First-principles data

Crystal, Case, Theory, Remark, Result
"1H-WSe₂ monolayer, free-standing, with one top-side Se point vacancy and one Ni atom", -, HSE06+rVV10 on r²SCAN+rVV10 geometries, the same calculation in r2SCAN+rVV10 missed its lab check, "binding energy (at its deepest site, against the free atom, positive if bound) 3.60 eV; energy relative to an adatom on the pristine sheet (at its deepest site) -1.81 eV"
surface reaction SiCl₃_ads → SiCl₂_ads + Cl_ads on single-crystal Co(0001), -, r²SCAN+rVV10//rev-vdW-DF2, the same calculation in rev-vdW-DF2 missed its lab check, activation barrier from the adsorbed reactant 0.03 eV
amorphous In-Ga-Zn oxide (In:Ga:Zn = 2:1:1), "O atom (bonded to 1 In and 3 Zn; 3.12 Å from the defect) at an O vacancy (charge +2; the missing O was bonded to 2 In, 1 Ga and 1 Zn; nearest metals In at 2.1 Å, Zn at 2.4 Å, Ga at 2.4 Å, In at 2.7 Å and In at 3.5 Å)", r2SCAN, "not checked against measurements; a learned potential made the glass; the structure isn't a minimum in HSE06; without the cell's charged background, about 0.2 eV higher per unit of positive charge; with the core hole its sign may differ", initial-state O 1s binding-energy shift (relative to its element's mean in the defect-free film) 0.43 eV; initial-state O 1s binding-energy shift (relative to the same atom without the defect) 0.23 eV
"Al₀.₇₅Sc₀.₂₅N with 8.33% cation-site Lu doping in the layered-hexagonal (h-BN-type) phase, layers held planar", "fully relaxed Al₃₂Sc₁₂Lu₄N₄₈ supercell, one special quasi-random structure", LDA, the same calculation in HSE06 missed its lab check, theoretical band gap (counting any defect levels) 1.48 eV